Formula	Space group	System	Method	Remark	Result
decomposition of adsorbed Co(cyclo[CCHCHCHCH])(CO)2 to adsorbed Co(CO)2 and adsorbed cyclo[CCHCHCHCH] on the Al/Co termination of CoAl(110)	-	-	rev-vdW-DF2	this method missed its lab check; no saddle, and the path may rise further	top of the proposed energy profile, referenced to the adsorbed reactant 1.41 eV
a-InGaZnO4 at a low density of 5.53 g/cm³	-	In atom (neighbours O at 2.09, 2.17, 2.20 and 2.21 Å; nearest metal Zn at 2.85 Å; 1.83 Å from the defect) with the most spin in its sphere at an O vacancy holding one H (charge 0; as H on metal; the missing O was bonded to 3 In and 1 Zn; nearest metals In at 1.8 Å, Zn at 2.2 Å, In at 2.5 Å, In at 2.7 Å and In at 2.8 Å)	HSE06 on r²SCAN geometries	not checked against measurements; a learned potential made the glass; it may ionize in a larger cell; this method's Ga and In couplings were 30 to 70% too small in two measured radicals; the isotropic part lacks core polarization; this form is never the stable one in HSE06	¹¹⁵In isotropic hyperfine coupling constant 2750 MHz; ¹¹⁵In A-tensor principal value (smallest by absolute value) 2662 MHz; principal value of A(¹¹⁵In) with the second-largest magnitude 2664 MHz; principal hyperfine parameter A_ii of ¹¹⁵In (largest in magnitude) 2924 MHz
diamond cubic Si	Fd-3m	interstitial Sc, net spin 0 μB at charge +3 and 1 μB at charge +2	DD-r²SCAN	such values missed their lab check	E_em for electron capture at q = +3 (vertical, if radiative) 1.02 eV; optical ionization energy (vertical) for electron detrapping from charge +2 1.13 eV; vertical valence-band-to-defect transition energy, initial charge +3 0.13 eV
reaction N2* → 2 N* on Si-terminated CoSi2(111) precovered with 16.1 Si per nm²	-	in-plane cell area 1.12 nm²	harmonic transition-state theory on RPBE//rev-vdW-DF2	the surface itself rearranges	200 °C forward rate constant, log10(k/s⁻¹) -17.3; 300 °C forward rate constant, log10(k/s⁻¹) -12.8; 400 °C forward rate constant, log10(k/s⁻¹) -9.5; log10 of the reactive sticking probability at 300 °C -26.4
Pca2_1 Hf0.5Zr0.5O2 (011) slab in vacuum (8 cation layers)	-	polar axis along c, alternating Hf and Zr planes, 3 H2O adsorbed per 37 Å² surface cell on each side	PBEsol on r²SCAN+rVV10 geometries	not checked against measurements	energy of the uncleaved crystal above the bulk monoclinic phase (space group P21/c) 55.2 meV per cation
beta-Si3N4	P63/m	O on N's site next to O on N's site, in its lowest form at each charge	HSE06 hybrid DFT	the pair may not be bound; its two charges lie on unlike sites or axes; not checked against measurements	thermodynamic transition level ε(+2/0) relative to the valence band maximum at a hydrostatic volumetric strain of -1.5% 3.196 eV; thermodynamic transition level ε(+2/0) relative to the valence band maximum at a hydrostatic volumetric strain of +1.5% 2.976 eV; ε(+2/0) − E_VBM at -2% biaxial (001) strain 3.378 eV; ε(+2/0) − E_VBM at +2% biaxial (001) strain 2.813 eV; CTL (+2/0) from the valence band edge at -1% strain, [100] uniaxial loading, most favourable orientation 3.116 eV; CTL (+2/0) from the valence band edge at +1% strain, [100] uniaxial loading, most favourable orientation 3.033 eV
gaseous SiMe2I	-	name: iododimethylsilicon	B2GP-PLYP-D3(BJ)//ωB97X-D3(BJ)	not checked against measurements	vertical ionisation energy (VIE) 7.56 eV; AIE 6.58 eV; vertical electron affinity 0.91 eV; adiabatic electron affinity EA_ad 1.73 eV; first VDE of the corresponding monoanion 2.35 eV
TiN(100) (clean surface)	-	reaction AlMe2(OiPr) → AlMe2* + OiPr* (AlMe2(OiPr) = isopropoxodimethylaluminium), A = 1.16 nm², P = 10 Pa	transition-state theory on r²SCAN+rVV10	this method missed its lab check on sticking probabilities; with estimated vibrations	log10 of the pre-exponential factor for the reaction from the adsorbed state in s⁻¹ at 250 °C 12.0; lg(k/s⁻¹) for the reaction starting from the adsorbed state, 250 °C -8.2